Calculated properties

Compound & Space group & Theory & Average volume per atom [A^3/atom] \\
\hline
HfS & P63/mmc & r2SCAN & 17.0 \\